DFT results

At the r2SCAN+rVV10 level, one Xe atom in a-SiBCN containing 8 at.% H (Si28B24N54C8H10 cell) (at one cell's bottleneck, centred 1.73 Å from the nearest atom of the undisturbed glass, closest contact Xe to H 2.35 Å, at the transition state) (remark: the glass is a bond-switching model; bonds of the glass change; what the saddle joins is unconfirmed; a structure isn't fully relaxed; the barrier is only a lower bound for its path; one of the path's saddles is unconfirmed, so the barrier may be too low) shows a Bader charge of Xe of 0.06 e, a largest displacement of an atom of the glass of 1.78 Å, a strain energy of the glass of 4.94 eV and a strain energy that stays once the gas is removed of 2.85 eV.